First-principles data

The (10-10) surface of Rh2Pd7 [P-31m] (12.3 Å film) was studied in DFT-r2SCAN, where its density of states within about 0.2 eV of the Fermi energy equals 1.933 states/eV per atom.
Within DFT-HSE06, zinc at the aluminum position (Zn_Al) in Nb₆PtAl [Pm3̄] (on 1 of 4 sublattice sites) is found to have a density of states within about 0.4 eV of the Fermi energy of 0.901 states/eV per atom.
Manganese at the titanium position (Mn_Ti) in TiNb₂Al₂ [P4/mbm] (on 1 of 6 sublattice sites) was studied in DFT-r2SCAN, where its lattice parameter along the a axis equals 6.995 angstrom, its cell length c equals 3.462 angstrom, its average of the 14 shortest interatomic distances from the doping site equals 3.064 angstrom and its volume change per atom equals -0.394 %.
Within HISS, RbMgBi [P4/nmm] is found to have a theoretical minimum vertical band gap of 1.182 eV.
HgAs₂ [I4₁22] was studied in DFT-r2SCAN, where its lattice parameter along the a axis equals 8.070 angstrom, its cell length c equals 4.812 angstrom, its crystal density equals 7.428 g cm⁻³, its mean nearest-neighbour (NN) spacing equals 2.545 angstrom and its average distance from Hg to its 4 nearest neighbors equals 2.756 angstrom.
Within DFT-HSE06, the (100) surface plane of HfNb₂Mo₈ [C2/m] (7.8 Å thick film) is found to have an electron work function of 3.9 eV.
The (101̄0) surface plane of Au₃Cu [P6₃/mmc] (9.7 Å thick film) was studied in EAM (force field), where its surface energy γ equals 1.3 J m-2.
Within r2SCAN+rVV10, Be₃HgTe₄ [P4̄3m] is found to have a formation enthalpy of -0.3 eV/atom.
Within DFT-HSE06, a neutral Ta-on-Ru antisite (next to 4 Ta and 4 Ti) in Ti3Ta2NbRu6 [P-3m1] (36-atom cell, from the pure elements) (remark: doubtful: it includes the strain energy of another functional's geometry) is found to have a defect formation enthalpy ΔHf of 0.3 eV.
Within GAM, cadmium at the tungsten position (Cd_W) in WB [C2/c] (on 1 of 14 sublattice sites) (remark: doubtful: it includes the strain energy of another functional's geometry) is found to have a substitution energy of 4.9 eV.
ScNbCo₂ [P4/mmm] was studied in DFT-r2SCAN, where its theoretical band gap equals 0.0 eV.
Within DFT-r2SCAN, the (100) surface plane of CaIrSn [P4/nmm] (6.6 Å thick film) (remark: doubtful) is found to have a density of states within about 0.2 eV of the Fermi energy of 0.500 states/eV per atom.